Computed values

Within PBEsol, BaNiSi2 [R3m] is found to have a ρ0λ averaged over transport directions of 20.57 10⁻¹⁶ Ω m², a resistivity–mean free path product in the basal plane of 16.98 10⁻¹⁶ Ω m², an out-of-plane (c-axis) ρλ product of 35.70 10⁻¹⁶ Ω m², a ν_VRH of 0.289, a vL (polycrystal) of 5.060 km/s and a S-wave velocity of the polycrystalline material of 2.757 km/s.